compound & system & theory & remark & result \\
\hline
H interstitial near the Al2O3/Al0.25Ga0.75N(0001) interface & a-Al2O3/Al0.25Ga0.75N(0001) (Ga face) interface 1, 3.8 Å into the a-Al2O3, 1 O bonded at q = +1, 2 Al bonded at q = -1 & HSE06 hybrid DFT & one site in one model; a metastable level; this method missed its lab check & 0/-1 trap level above the Al0.25Ga0.75N valence band edge 1.43 eV; E_C − E_t (0/-1, Al0.25Ga0.75N) 2.29 eV; thermodynamic charge-state transition energy (0/-1) measured from the valence band top of amorphous Al2O3 1.95 eV; E_CBM(a-Al2O3) − ε(0/-1) 3.48 eV \\
interstitial H near the Si3N4/Al0.25Ga0.75N interfaces on both polar faces & 1.4 Å into the amorphous Si3N4 from interface 1, the metal face, (0001), of Al0.25Ga0.75N against Si3N4, bonded to 1 N at charge +1, bonded to 1 Si at charge -1 & r2SCAN meta-GGA & one site in one model; the defect moves or rebonds away from this site; the same calculation in HSE06 missed its lab check & +1/-1 trap level above the Al0.25Ga0.75N valence band edge 2.42 eV \\